AlRh (Pm-3m), Cl bound to the Al vacancy, 8 Rh and 6 Al around the chlorine atom by r2SCAN+rVV10 on rescaled r2SCAN geometries (remark: not checked against measurements; the small cell strains the interstitial, raising its energy) → Eb of interstitial Cl to the vacancy (no ZPE, Eb > 0 for attraction) 4.52 eV, energy released when the vacancy captures an interstitial Cl atom (positive if exothermic, with r²SCAN zero-point correction) 4.56 eV
NiSi (Pnma), Cl bound to the Si vacancy, Cl in 6-fold Ni coordination by r2SCAN (remark: not checked against measurements; the small cell strains the interstitial, raising its energy) → Eb of interstitial Cl to the vacancy (no ZPE, Eb > 0 for attraction) 3.93 eV, binding energy Eb between the vacancy and the Cl interstitial (zero-point vibrations included, positive if binding is favourable) 3.92 eV
Ni (Fm-3m), Cl–vacancy complex, ferromagnetic phase, 12 Ni in the first coordination shell of Cl by PBEsol on rescaled RPBE geometries (remark: not checked against measurements) → Eb of interstitial Cl to the vacancy (no ZPE, Eb > 0 for attraction) 3.87 eV, E_bind of the Cl interstitial to the vacancy (positive if bound, ZPVE calculated with RPBE) 3.91 eV
Al2Cu (I4/mcm), Cl bound to the Al vacancy, 4 Al and 2 Cu around the chlorine atom by RPBE on rescaled r2SCAN geometries (remark: not checked against measurements) → Eb of interstitial Cl to the vacancy (no ZPE, Eb > 0 for attraction) 1.42 eV, energy released when the vacancy captures an interstitial Cl atom (positive if exothermic, with r²SCAN zero-point correction) 1.43 eV
Al2Pt (Fm-3m), Cl bound to the Pt vacancy, Cl in 8-fold Al coordination by PBEsol on rescaled r2SCAN geometries (remark: not checked against measurements; a lower, broken-up form of the interstitial isn't counted) → Eb of interstitial Cl to the vacancy (no ZPE, Eb > 0 for attraction) 3.71 eV, energy released when the vacancy captures an interstitial Cl atom (positive if exothermic, with r²SCAN zero-point correction) 3.72 eV